Calculated properties

Q: What does PBE0-D3(BJ)/SMD//B3LYP-D4 with no outer waters give for the aqueous conversion of [In(NO3)3(H2O)3] (octahedral, singlet, ligand bound by 3 O) to [In(NO3)3(H2O)4] (capped trigonal prismatic, singlet, ligand bound by 3 O) (balanced by liquid water; ligand, in any protonation state: nitrate) (remark: not checked against measurements)?
A: The standard Gibbs energy change at 25 °C is 26.1 kJ/mol.

Task: estimate the LC-ωPBE-D3(BJ)/SMD//B3LYP-D4 with no outer waters result for the aqueous conversion of [CoCl3(OH)(H2O)2]⁻ (octahedral, singlet) to [CoCl3(OH)]⁻ (tetrahedral, quintet) (balanced by liquid water) (remark: not checked against measurements; a closed shell was kept, though an open one is lower).
Answer: standard Gibbs energy change at 25 °C -57.0 kJ/mol

Task: estimate the PBE0-D3(BJ)/SMD//B3LYP-D4 with no outer waters result for the aqueous conversion of [WO2(C3H3O4)(OH)(H2O)] (distorted octahedral, singlet, ligand bound by 2 carboxyl O, protonated at carboxyl O) to [WO2(C3H3O4)(OH)(H2O)] (octahedral, singlet, ligand bound by 2 carboxyl O, protonated at carboxyl O) (ligand, in any protonation state: malonate) (remark: not checked against measurements).
Answer: standard Gibbs energy change at 25 °C 11.2 kJ/mol

Q: What does ωB97M-V/SMD//B3LYP-D4 with no outer waters give for the aqueous conversion of [Hf(C4H4O6)(H2O)6]²⁺ (square antiprismatic, singlet, ligand bound by 1 alcohol O and 1 carboxyl O, protonated at alcohol O and carboxyl O) to [Hf(C4H4O6)(H2O)5]²⁺ (dodecahedral, singlet, ligand bound by 1 alcohol OH and 2 carboxyl O, protonated at alcohol O and coordinated alcohol O) (balanced by liquid water; ligand, in any protonation state: L-tartrate) (remark: not checked against measurements)?
A: The standard Gibbs energy change at 25 °C is -0.6 kJ/mol.

Task: estimate the ωB97M-V/SMD//B3LYP-D4 with no outer waters result for the aqueous conversion of [CaF(OH)(H2O)6] (distorted square antiprismatic, singlet) to [CaF(OH)(H2O)4] (octahedral, singlet) (balanced by liquid water) (remark: not checked against measurements).
Answer: standard Gibbs energy change at 25 °C -13.3 kJ/mol

Task: estimate the r²SCAN-D4/SMD//B3LYP-D4 with no outer waters result for the aqueous conversion of [Ni(C6H4O2)(H2O)4] (octahedral, triplet, ligand bound by 2 phenolic O) to [Ni(C6H5O2)(OH)(H2O)4] (octahedral, triplet, ligand bound by 1 phenolic O, protonated at phenolic O) (balanced by liquid water; ligand, in any protonation state: catecholate) (remark: not checked against measurements; a structure keeps a stray imaginary mode).
Answer: standard Gibbs energy change at 25 °C 27.2 kJ/mol

Task: estimate the LC-ωPBE-D3(BJ)/SMD//B3LYP-D4 with no outer waters result for the aqueous conversion of [Bi(NH3)(H2O)7]³⁺ (dodecahedral, singlet) to [Bi(NH3)(H2O)5]³⁺ (pentagonal pyramidal, singlet) (balanced by liquid water) (remark: not checked against measurements).
Answer: standard Gibbs energy change at 25 °C 5.7 kJ/mol

Task: estimate the ωB97M-V/SMD//B3LYP-D4 with no outer waters result for the aqueous conversion of [W(OH)3(H2O)3]⁺ (distorted octahedral, triplet) to [W(OH)3(H2O)2]⁺ (trigonal bipyramidal, triplet) (balanced by liquid water) (remark: not checked against measurements).
Answer: standard Gibbs energy change at 25 °C 7.1 kJ/mol